| Formula | Symmetry | System | Functional | Remark | Surface energy σ [J/m2] | expt. |
|---|---|---|---|---|---|---|
| tungsten mononitride (WN) | P6$_3$mc | (10$\bar{1}$0) face, 7.5 Å film | AM05 | doubtful: it includes the strain energy of another functional's geometry | 1.65 | - |
| B$_2$ScV (010) | P2$_1$/m | 9.2 Å film | DFT-PBE | doubtful: it includes the strain energy of another functional's geometry | 2.56 | - |
| CdMnTe$_2$ (10$\bar{1}$0) | P$\bar{3}$m1 | 3.7 Å film | MACE-MPA-0 (machine-learned potential) | not the ground state | 0.25 | - |
| dimagnesium stannide (Mg$_2$Sn) | P$\bar{6}$2m | (10$\bar{1}$0) face, 4.9 Å film | PET-MAD-S 1.6 (machine-learned potential) | - | 0.48 | - |
| InI | Cmcm | (001) surface, 9.4 Å film | PET-OMAD-S (machine-learned potential) | - | 0.18 | - |
| CuPt-ordered GaInSb$_2$ (11$\bar{2}$0) | - | 8.9 Å film | PET-MAD-S 1.6 (machine-learned potential) | - | 0.47 | - |
| NiSi | Pmmn | (010) surface, 9.8 Å film | DFT-PBE | doubtful: it includes the strain energy of another functional's geometry | 1.65 | - |
| YScN2 | P4/mmm | (110) surface, 11.8 Å film | SevenNet-l3i5 (machine-learned potential) | - | 0.85 | - |
| C$_3$Mo$_2$W (010) | Cm | 8.7 Å film | DFT (r2SCAN) | - | 3.68 | - |
| Al4P3As | Cm | (010) surface, 7.9 Å film | DFT-PBE | - | 0.82 | - |
| InN$_3$Sc$_2$ (11$\bar{2}$0) | P3m1 | 5.2 Å film | DFT (LDA) | - | 1.79 | - |
| fluorite-type strontium difluoride (110) | - | 16.3 Å film | DFT (r2SCAN) | - | 0.65 | SrF2 (fluorite, Fm-3m): surface energy 0.42 J/m² (controlled cleavage) |